Computed values

r2SCAN predicts that NiPd$_4$Sc$_5$ in P4/mmm has an enthalpy of formation of -0.82 eV atom⁻¹.
r2SCAN gives Ba6RhAu2 in Pnnm a mean Bader effective charge Q$_B$ of Ba of 0.87 e, a mean Bader effective charge Q$_B$ of Rh of -1.95 e and a mean Bader effective charge Q$_B$ of Au of -1.64 e.